A sheet of PbSe was studied in RPBE, where its ionization potential equals 4.6 eV.
A sheet of ordered GeSe0.5Te0.5 was studied in DFT (LDA), where its ionization potential equals 4.5 eV.
Within DFT-HSE06, a sheet of ordered AlSe0.5S0.5 is found to have an ionization potential of 6.6 eV.
Within DFT-r2SCAN, a sheet of SnAsSe3 (+4.8% uniaxial strain in its plane, at right angles to a shortest lattice vector) is found to have an ionization potential of 5.3 eV.
A sheet of BiInSe3 (+1.2% uniaxial strain in its plane, at right angles to a shortest lattice vector) was studied in DFT-PBEsol, where its ionization potential equals 5.7 eV.
A sheet of BiSb3S6 was studied in DFT-PBE (remark: doubtful), where its ionization potential equals 6.0 eV.
A sheet of MoS2 (+2.4% biaxial strain in its plane) was studied in DFT-PBE, where its ionization potential equals 5.8 eV.
A sheet of ZrPI (+3% biaxial strain in its plane) was studied in HSE06@PBE (remark: doubtful), where its ionization potential equals 6.9 eV.
Within DFT-PBEsol, a sheet of W2Mo2S7Se (+0.5% biaxial strain in its plane) (remark: doubtful) is found to have an ionization potential of 5.7 eV.
Within DFT-r2SCAN, a sheet of ordered In0.5Ga0.5S (remark: doubtful) is found to have an ionization potential of 6.8 eV.
Within DFT-PBE, a sheet of HfSe2 (+2.4% uniaxial strain in its plane, at right angles to a shortest lattice vector, other dimensions held) is found to have an ionization potential of 5.8 eV.
Within DFT-PBE, a sheet of WTe2 (-1% biaxial strain in its plane) is found to have an ionization potential of 4.6 eV.
Within DFT-PBEsol, a sheet of TiZr2S6 (-1.2% uniaxial strain in its plane, at right angles to a shortest lattice vector) is found to have an ionization potential of 6.1 eV.
A sheet of SnO was studied in PBE+D3(BJ), where its ionization potential equals 5.4 eV.
Within DFT-PBEsol, a sheet of ZrSSe (remark: doubtful) is found to have an ionization potential of 5.8 eV.
Within DFT-PBE, a sheet of PtZrTiS6 is found to have an ionization potential of 6.1 eV.